DFT results

Compound & Symmetry & Theory & Magnetic moment per atom [μB per atom] \\
\hline
NbMn2Al & Fm-3m, #225 & GGA-PBEsol & 0.50 \\